Calculated properties

We ran HSE06 hybrid DFT on SrSe4 (space group C2/c) and found that its formation energy from the elements is -0.75 eV/atom.
We ran DFT (PBEsol) on wurtzite ZnO (-1% uniaxial strain along [11-20]) and found that its calculated smallest direct gap is 0.683 eV. As measured, unstrained ZnO (wurtzite, P63mc) has a band gap of 3.35 eV (300 K, direct).
When Cd4HgSSe4 (space group R3m) is calculated with HSE06 hybrid DFT, the formation energy from the elements is -0.68 eV/atom.
We ran MACE-MPA-0 (machine-learned potential) on tetragonal Nb3RuMo4 (space group P4/mmm, tetragonal) and found that its elastic stiffness constant C44 is 50.83 GPa, its Poisson's ratio (Voigt–Reuss–Hill average) is 0.385, its speed of sound (longitudinal, polycrystalline) is 6.069 km s⁻¹, its polycrystalline transverse sound velocity is 2.628 km s⁻¹ and its Debye temperature derived from elastic moduli is 348.4 K.
When trigonal WNb2S2Se4 (space group P3m1, trigonal) is calculated with r2SCAN+rVV10, the atomic volume is 20.7 Å³ per atom.
When CaAl2S4 (space group I422) is calculated with r2SCAN meta-GGA, the atomic volume is 22.0 Å³ per atom.
We ran MACE-MPA-0 (machine-learned potential) on orthorhombic Sr2SiO4 (space group Fddd, orthorhombic) and found that its arithmetic mean of the Voigt and Reuss shear moduli is 35.02 GPa, its aggregate Young's modulus Y (VRH) is 92.21 GPa, its Poisson's ratio (Voigt–Reuss–Hill average) is 0.316, its speed of sound (longitudinal, polycrystalline) is 5.682 km s⁻¹, its polycrystalline transverse sound velocity is 2.945 km s⁻¹ and its Debye temperature derived from elastic moduli is 391.9 K.
We ran HSE06 hybrid DFT on trigonal CaLaZn3In (space group P3m1, trigonal) and found that its calculated bandgap energy is 0.00 eV.